Computed values

We ran HSE06@PBE on a sheet of MoS2 and found that its computed band gap is 2.33 eV. We ran GFN1-xTB (tight binding) on PbSi2N4 in Pm (at 10 GPa) and found that its electron effective mass m* is 1.03 m_0.